DFT results

orthorhombic Y4CN in Imma, #74, (011)-oriented surface, terminated by 3 Y, with Y beneath | r2SCAN | work function 3.87 eV
Ti4N3 in Cmmm, (110) surface, ending in half a plane of N over 2 Ti | r2SCAN | work function 4.88 eV
orthorhombic CaPdIn4 in Cmcm, #63, (010)-oriented surface, terminated by half a plane of In, with In beneath | r2SCAN | work function 4.12 eV
Sr7Bi3O2 in I4/mmm, (101) surface, ending in Sr over Bi | r2SCAN+rVV10 | work function 2.56 eV